Calculated properties

| crystal | system | functional | remark | outward kinetic energy left to the S once it has escaped (estimated after a recoil of 4.938 eV) [eV] | outward kinetic energy left to the S once it has escaped (estimated after a recoil of 6.653 eV) [eV] |
|---|---|---|---|---|---|
| initially bare Cu(111), then modified (added S: 4.6 per nm²) | recoil ejection of S from the surface, kick along the outward normal to the S atom, which has 3 S-Cu bonds to the surface and is outermost, 0.66 nm² cell at 0 K | r2SCAN molecular dynamics | not checked against measurements | 0.10 | 1.96 |